DFT results

chd adsorbed on Si-terminated Mo3Si(110), chd: 1,3-cyclohexadiene
functional: detailed balance with unit sticking on r²SCAN+rVV10//rev-vdW-DF2
remark: the same calculation in rev-vdW-DF2 missed its lab check on binding energies
log10 of the desorption rate constant in s⁻¹ (200 °C): 2.7
log10 of the desorption rate constant in s⁻¹ (300 °C): 5.4
log10 of the desorption rate constant in s⁻¹ (400 °C): 7.3

TaBr4 on Al-terminated Al3Ta(110)
functional: detailed balance with unit sticking on r²SCAN+rVV10//rev-vdW-DF2
remark: the same calculation in rev-vdW-DF2 missed its lab check on binding energies
log10 of the desorption rate constant in s⁻¹ (200 °C): -16.7
log10 of the desorption rate constant in s⁻¹ (300 °C): -10.6
log10 of the desorption rate constant in s⁻¹ (400 °C): -6.4